Computed values

rhombohedral Bi2Te3 in R-3m, interstitial Mg | r²SCAN+rVV10 with HSE06 band edges (remark: a further charge may be stable; a lower state may be missing; this method missed its lab check) | highest stable defect charge state: 2 e | minimum stable charge q_min: 0.00 e
near-interface W_Zn plus H in an a-HfO2/a-InGaZn4O7 stack, 0.3 Å into the amorphous HfO2 from interface 1 | DFT-HSE06 (remark: one site in one model; this method missed its lab check) | A_iso(183W) of the atom with the highest spin population, q = +2: -131.7 MHz